Simulation summary

hexagonal CoSi [P6$_{3}$/mmc, no. 194]
functional: MS-B86bl
remark: doubtful: it includes the strain energy of another functional's geometry
ΔE relative to P213: 291.1 meV/atom